AlN(10$\bar{1}$0) with one NH$_{2}$ adsorbed at each top-layer Al site and one H at each top-layer N site, Al atom (in C3H9AlNO; bonded to O and N, and to 2 N of the surface) of the adsorbed product of the step N-AlMe(OiPr)* + NH3 → N-Al(NH2)(OiPr)* + CH4 (earlier: AlMe2(OiPr) monomer binds at N-H and loses Me as CH4), at a coverage of 1.08/nm² by r²SCAN on r²SCAN+rVV10 geometries (remark: the product may have lower forms) => Q$_{Bader}$ of Al (ground state) 2.43 e, Al Bader charge (core-hole state, incl. hole charge) 2.80 e, extra electrons in the adsorbate's Bader volumes with the core hole relative to the ground state (overestimate of charge transfer) 0.38
Al$_{2}$O$_{3}$(0001) (α phase, clean surface), surface Al atom (bonded to H and 3 O; 0.7 Å above the adsorbate-free surface's top heavy atom) beside reacted SiH2I2 (split into SiH (on O), H (on Al) and 2 × I (on Al)), at a coverage of 0.73/nm² by r²SCAN on r²SCAN+rVV10 geometries (remark: other products may be lower) => Q$_{Bader}$ of Al (ground state) 2.41 e, Al Bader charge (core-hole state, incl. hole charge) 2.74 e